First-principles data

When NaLiSnF6 [P-31c] is calculated with r²SCAN, the electron density of states mass is 0.75 m_e, the effective density of conduction states at 300 K is 1.6e+19 per cm³, the distance to the next conduction band is 0.75 eV, the hole mass is 27 m_e, the hole density of states mass is 39 m_e and the effective density of valence states at 300 K is 6.1e+21 per cm³. We ran r²SCAN on K4CuNp3O12 [I4/mmm] and found that its electron density of states mass is 4.2 m_e, its effective density of conduction states at 300 K is 2.2e+20 per cm³, its distance to the next conduction band of its spin is 0.91 eV, its distance to the conduction bottom of the other spin is 0.73 eV, its hole density of states mass is 18 m_e and its effective density of valence states at 300 K is 2e+21 per cm³. When Zr3WN6 [Cmc21] is calculated with r²SCAN, the electron density of states mass is 1.7 m_e, the effective density of conduction states at 300 K is 5.8e+19 per cm³, the distance to the next conduction band is 0.42 eV, the hole mass is 2.1 m_e, the hole density of states mass is 4.2 m_e and the effective density of valence states at 300 K is 2.2e+20 per cm³. We ran r²SCAN on Nd2GdAuO6 [P-1] and found that its electron density of states mass is 2.4 m_e, its effective density of conduction states at 300 K is 9.4e+19 per cm³, its distance to the next conduction band of its spin is 0.30 eV, its hole mass is 2.1 m_e, its hole density of states mass is 2.5 m_e and its effective density of valence states at 300 K is 9.8e+19 per cm³. When Ba2HfMoO6 [I4/mmm] is calculated with r2SCAN+U, the electron density of states mass is 1.7 m_e, the effective density of conduction states at 300 K is 5.4e+19 per cm³, the distance to the next conduction band of its spin is 0.88 eV, the hole mass is 4.7 m_e, the hole density of states mass is 10 m_e and the effective density of valence states at 300 K is 8.3e+20 per cm³. When C20H20N4O6S2 [P-1] is calculated with r2SCAN+rVV10, the electron density of states mass is 4.7 m_e, the effective density of conduction states at 300 K is 2.6e+20 per cm³, the distance to the next conduction band is 0.12 eV, the hole mass is 14 m_e, the hole density of states mass is 8.4 m_e and the effective density of valence states at 300 K is 6.1e+20 per cm³. When KTlBeBr4 [P21/m] is calculated with r2SCAN+rVV10, the electron density of states mass is 2.7 m_e, the effective density of conduction states at 300 K is 1.1e+20 per cm³, the distance to the next conduction band is 0.01 eV, the hole mass is 1.8 m_e, the hole density of states mass is 2.6 m_e and the effective density of valence states at 300 K is 1e+20 per cm³. We ran r2SCAN+rVV10 on orthorhombic BaCl2 and found that its electron density of states mass is 0.69 m_e, its effective density of conduction states at 300 K is 1.4e+19 per cm³, its distance to the next conduction band is 0.56 eV, its hole mass is 2.5 m_e, its hole density of states mass is 5.9 m_e and its effective density of valence states at 300 K is 3.6e+20 per cm³. We ran r2SCAN+rVV10 on Li2CdI4 [I-4] and found that its electron density of states mass is 0.43 m_e, its effective density of conduction states at 300 K is 7e+18 per cm³, its distance to the next conduction band is 1.26 eV, its hole mass is 1.3 m_e, its hole density of states mass is 3.3 m_e and its effective density of valence states at 300 K is 1.5e+20 per cm³. We ran r2SCAN+U on Ag2Mn3V3O12 [C2/c] and found that its electron density of states mass is 5.6 m_e, its effective density of conduction states at 300 K is 3.3e+20 per cm³, its distance to the next conduction band of its spin is 0.04 eV, its distance to the conduction bottom of the other spin is 1.52 eV, its hole mass is 6.1 m_e and its hole density of states mass is 5.0 m_e. We ran r2SCAN+rVV10 on W2MoTe4Se2 [P3m1] and found that its electron density of states mass is 1.4 m_e, its effective density of conduction states at 300 K is 4.4e+19 per cm³, its distance to the next conduction band is 1.14 eV, its hole mass is 0.77 m_e, its hole density of states mass is 1.4 m_e and its effective density of valence states at 300 K is 4.2e+19 per cm³. When hexagonal Tb(OH)3 [P63/m] is calculated with r²SCAN, the electron density of states mass is 0.58 m_e, the effective density of conduction states at 300 K is 1.1e+19 per cm³, the distance to the next conduction band is 1.80 eV, the hole mass is 1.3 m_e, the hole density of states mass is 1.4 m_e and the effective density of valence states at 300 K is 4.2e+19 per cm³. When Cs2Ru(NO)(C2O4)Cl3 [P-1] is calculated with r²SCAN, the electron density of states mass is 7.8 m_e, the effective density of conduction states at 300 K is 5.5e+20 per cm³, the distance to the next conduction band is 0.01 eV, the hole density of states mass is 14 m_e, the effective density of valence states at 300 K is 1.3e+21 per cm³ and the distance to the next valence band is 0.02 eV. When CeUBr2Cl4 [Pm] is calculated with r2SCAN+U, the electron density of states mass is 39 m_e, the effective density of conduction states at 300 K is 6.2e+21 per cm³, the distance to the next conduction band of its spin is 0.02 eV, the hole density of states mass is 24 m_e, the effective density of valence states at 300 K is 2.9e+21 per cm³ and the distance to the next valence band of its spin is 0.07 eV. We ran r2SCAN+U on MgFe2Cr3O8 [Cm] and found that its electron density of states mass is 24 m_e, its effective density of conduction states at 300 K is 2.9e+21 per cm³, its distance to the next conduction band of its spin is 0.00 eV, its hole mass is 42 m_e, its hole density of states mass is 16 m_e and its effective density of valence states at 300 K is 1.6e+21 per cm³. We ran r2SCAN+rVV10 on Ca3S2Cl2 [C2/m] and found that its electron density of states mass is 0.90 m_e, its effective density of conduction states at 300 K is 2.1e+19 per cm³, its distance to the next conduction band is 1.53 eV, its hole mass is 2.0 m_e, its hole density of states mass is 5.2 m_e and its effective density of valence states at 300 K is 3e+20 per cm³.